{"compound": "sapphire (alumina)", "system": "substitutional Zr on the Al site (Zr_Al), charge +1, atom: Al with 6 O at 1.81 to 2.01 Å, 2.9 Å from the defect", "method": "PBEsol ΔSCF on r²SCAN geometries", "remark": "such values missed their lab check, which had only other elements", "Al 2p core-level binding energy shift from the defect-free crystal [eV]": 0.47}
{"compound": "As-terminated GaAs(001)/Al2O3 heterostructure", "system": "Al atom (bonded to 4 O at 1.73 to 1.85 Å; 1.9 Å into the amorphous Al2O3 from the interface) in a stack", "method": "PBEsol ΔSCF on HSE06 geometries", "remark": "atoms' shifts narrowly missed their lab check; one small model of the interface; the frozen core made Al's shifts 12% off in test molecules", "core-level shift (CLS) of Al 2p from its mean binding energy at interior sites of the amorphous Al2O3 [eV]": -0.32, "initial-state Al 2p CLS (vs. a-Al2O3 interior average) [eV]": -0.14, "final-state contribution to the Al 2p core-level shift relative to the mean line inside the amorphous Al2O3 [eV]": -0.18}
{"compound": "amorphous Al2O3 on amorphous SiO2", "system": "Al atom (bonded to 1 H at 1.62 Å and 3 O at 1.71 to 1.81 Å; bonded to the added H; at the interface) at interstitial H (charge -1; 0.3 Å into the amorphous SiO2 from the interface) in a stack", "method": "PBEsol ΔSCF on HSE06 geometries", "remark": "atoms' shifts narrowly missed their lab check; one small model of the interface; includes a wider rearrangement of the stack; atoms move off their sites; the frozen core made Al's shifts 12% off in test molecules", "change in the same atom's Al 2p binding energy on introducing the defect [eV]": -1.18, "Al 2p binding-energy shift excluding final-state screening, vs. the same atom with no defect [eV]": -0.98, "final-state relaxation contribution to the Al 2p BE shift vs. the same atom with no defect [eV]": -0.20}
{"compound": "rhombohedral lanthanum aluminate", "system": "substitutional Mg on the Al site (Mg_Al), charge -1, atom: Al with 6 O at 1.84 to 1.92 Å, 3.8 Å from the defect", "method": "PBEsol ΔSCF on r²SCAN geometries", "remark": "such values missed their lab check, which had only other elements", "Al 2p core-level binding energy shift from the defect-free crystal [eV]": -0.25}
{"compound": "aluminum nitride (AlN)", "system": "substitutional P on the Al site (P_Al), charge +2, atom: Al with 4 N at 1.86 to 2.01 Å, 3.1 Å from the defect", "method": "r²SCAN ΔSCF", "remark": "such values missed their lab check, which had only other elements", "Al 2p core-level binding energy shift from the defect-free crystal [eV]": 1.23, "initial-state contribution to the Al 2p core-level shift relative to the perfect crystal [eV]": 1.23, "final-state contribution to the Al 2p core-level shift relative to the perfect crystal [eV]": 0.00}
{"compound": "amorphous Al2O3 film on amorphous InGaZn4O7", "system": "Al atom (bonded to 5 O at 1.74 to 2.09 Å; 5.4 Å into the amorphous Al2O3 from the interface) in a stack", "method": "PBEsol ΔSCF on HSE06 geometries", "remark": "atoms' shifts narrowly missed their lab check; one small model of the interface; the frozen core made Al's shifts 12% off in test molecules", "core-level shift (CLS) of Al 2p from its mean binding energy at interior sites of the amorphous Al2O3 [eV]": -0.02, "initial-state Al 2p CLS (vs. a-Al2O3 interior average) [eV]": 0.05, "final-state contribution to the Al 2p core-level shift relative to the mean line inside the amorphous Al2O3 [eV]": -0.07}
{"compound": "amorphous Al2O3 between TiN(001) electrodes with 5.2 more O per nm²", "system": "Al atom (bonded to 1 H at 1.68 Å and 3 O at 1.74 to 1.80 Å; bonded to the added H; 2.8 Å into the amorphous Al2O3 from the electrode's outer plane) at H on O's site (1.8 Å into the amorphous Al2O3 from the electrode's outer plane) in a stack", "method": "LAK ΔSCF on r²SCAN geometries", "remark": "atoms' shifts narrowly missed their lab check; one small model of the interface; the stack has a lower, rebuilt form; the shift's zero is unsure by a few tenths of an eV; the frozen core made Al's shifts 12% off in test molecules", "Al 2p core-level shift relative to the mean binding energy 3 to 5.5 Å from the metal in defect-free amorphous Al2O3 [eV]": -0.11}
{"compound": "amorphous Al2O3 on the (-201) surface of β-Ga2O3", "system": "Al atom (bonded to 5 O at 1.80 to 1.96 Å; 5.1 Å into the amorphous Al2O3 from the interface) in a stack", "method": "r²SCAN ΔSCF on HSE06 geometries", "remark": "atoms' shifts narrowly missed their lab check; one small model of the interface; the glass has partly ordered; the frozen core made Al's shifts 12% off in test molecules", "core-level shift (CLS) of Al 2p from its mean binding energy at interior sites of the amorphous Al2O3 [eV]": 0.15}
{"compound": "Al2O3 on the cation-terminated In0.5Ga0.5As(001) surface", "system": "Al atom (bonded to 3 O at 1.79 to 1.86 Å and 1 Al at 2.69 Å; 1.6 Å from the defect's centre; 5.4 Å into the amorphous Al2O3 from the interface) at an O vacancy (charge 0; 5.8 Å into the amorphous Al2O3 from the interface) in a stack", "method": "PBEsol ΔSCF on HSE06 geometries", "remark": "atoms' shifts narrowly missed their lab check; one small model of the interface; the alloy is an ordered stand-in; the frozen core made Al's shifts 12% off in test molecules", "Al 2p core-level shift with respect to the mean binding energy in the interior of a-Al2O3 without the defect [eV]": -0.98, "Al 2p initial-state shift with respect to the average binding energy in the interior of the amorphous Al2O3 without the defect [eV]": -0.51, "core-hole screening part of the aluminum 2p XPS peak shift from the mean position inside the defect-free amorphous Al2O3 layer [eV]": -0.47}
{"compound": "amorphous Al2O3 film on amorphous InGaZnO4", "system": "Al atom (bonded to 4 O at 1.78 to 1.83 Å; 2.2 Å from the defect's centre; 1.2 Å into the amorphous Al2O3 from the interface) at an O vacancy (charge +2; 0.4 Å into the amorphous Al2O3 from the interface) in a stack", "method": "HSE06 ΔSCF", "remark": "atoms' shifts narrowly missed their lab check; one small model of the interface; includes a wider rearrangement of the stack; atoms move off their sites; the frozen core made Al's shifts 12% off in test molecules", "Al 2p core-level shift with respect to the mean binding energy in the interior of a-Al2O3 without the defect [eV]": 0.77}
{"compound": "monoclinic hafnium oxide", "space_group": "P2_1/c, #14", "system": "substitutional Al on the Hf site paired with substitutional Sn on the Hf site (Al_Hf–Sn_Hf), charge -1, atom: Al with 6 O at 1.85 to 2.10 Å, part of the defect", "method": "HSE06 ΔSCF on r²SCAN geometries", "remark": "such values missed their lab check, which had only other elements", "Al 2p core-level binding energy shift relative to substitutional Al on the Hf site in charge state -1 [eV]": -0.05}
{"compound": "HfO2 (orthorhombic, (100) orientation) on Al2O3 (amorphous)", "system": "Al atom (bonded to 6 O at 1.79 to 2.18 Å; 0.8 Å into the amorphous Al2O3 from the interface) in a stack", "method": "r²SCAN ΔSCF on HSE06 geometries", "remark": "atoms' shifts narrowly missed their lab check; one small model of the interface; the frozen core made Al's shifts 12% off in test molecules", "core-level shift (CLS) of Al 2p from its mean binding energy at interior sites of the amorphous Al2O3 [eV]": -0.59}
{"compound": "Al0.25Ga0.75N(0001) with an overlayer of Al2O3", "system": "Al atom (bonded to 3 O at 1.78 to 1.88 Å and 1 N at 1.89 Å; 3.5 Å from the defect's centre; 0.9 Å into the amorphous Al2O3 from the interface at the N face (000-1) of Al0.25Ga0.75N) at an O vacancy (charge +2; 2.9 Å into the amorphous Al2O3 from the interface at the N face (000-1) of Al0.25Ga0.75N) in a stack", "method": "r²SCAN ΔSCF on HSE06 geometries", "remark": "atoms' shifts narrowly missed their lab check; one small model of the interface; the glass has partly ordered; includes a wider rearrangement of the stack; atoms move off their sites; the frozen core made Al's shifts 12% off in test molecules; includes this model's interface dipole", "Al 2p CLS vs. the mean BE in the defect-free Al0.25Ga0.75N interior [eV]": 2.49}
{"compound": "IGZO (InGaZnO4)", "space_group": "P2/m, #10", "system": "substitutional Al on the Ga site paired with substitutional F on the O site (Al_Ga–F_O), Ga and Zn ordered in rows, charge +1, on the O site with 1 Ga at 1.94 Å and 3 In at 2.21 to 2.23 Å, atom: Al with 4 O at 1.77 to 1.91 Å and 1 F at 2.04 Å, part of the defect", "method": "PBEsol ΔSCF on r²SCAN geometries", "remark": "such values missed their lab check, which had only other elements", "Al 2p core-level binding energy shift relative to substitutional Al on the Ga site in charge state 0 [eV]": 0.50}